Compound & Symmetry & Method & Density [g/cc] & ΔE vs. competing phases [meV atom⁻¹] & Atomisation energy per atom [eV/atom] & Density of states at the Fermi level [per eV per atom] \\
\hline
Co$_4$Ga$_3$Ge & R3, No. 146 & r2SCAN & 8.83 & 49 & 4.01 & 0.77 \\
NbMnPd6 & P4/mmm & r2SCAN & 10.81 & -33 & 4.73 & 0.25 \\